DFT results

Compound	Space group	System	Method	Remark	Result
amorphous In-Zn-O with In:Zn = 1:3	-	In atom (bonded to 5 O and 1 H; to 5 O without the defect; 2.20 Å from the defect) at interstitial H (charge -1; as H on metal; nearest metals Zn at 1.6 Å, Zn at 1.8 Å, In at 2.2 Å, Zn at 2.6 Å and Zn at 3.4 Å)	HSE06 on r²SCAN geometries	such values missed their lab check, which had only other elements; a learned potential made the glass; usually not the lowest form at this charge; includes a lasting rearrangement of the glass; the sign means little, as η is near 1	C_Q(¹¹⁵In) 166 MHz
amorphous Al<sub>2</sub>O<sub>3</sub> with 7.2 OH/nm²	-	reaction O-H* + Ru(PhEt)(Et-chd) → O-Ru(PhEt)(Et-chd·H)* (Ru(PhEt)(Et-chd) = (1-ethyl-1,4-cyclohexadiene)(ethylbenzene)ruthenium), 1.11 nm² supercell	r²SCAN+rVV10	this method missed its lab check on barriers; a lower path may exist; crowded by its periodic images; one patch of a glass that a learned potential made; the slab has a lower form	activation barrier from the adsorbed state 1.49 eV; apparent barrier (transition state vs. separated reactants) 0.27 eV
alpha-GeSe	Pnma	In<sub>Ge</sub> defect	HSE06 hybrid DFT	a charge may not be stable; not checked against measurements	highest stable charge state 1 e; lower end of the stable charge-state range -1 e
intralayer Mo interstitial in free-standing monolayer 2H-MoS<sub>2</sub>	-	-	rev-vdW-DF2	the same atoms are lower as another defect; such values missed their lab check	(+/0) level relative to the valence band maximum 0.17 eV; (+/0) level's depth below the conduction band minimum 1.56 eV; (+1/0) transition level referenced to vacuum -5.99 eV; (0/-) level relative to the valence band maximum 1.95 eV; (0/-) level's depth below the conduction band minimum -0.22 eV; (0/-1) transition level referenced to vacuum -4.21 eV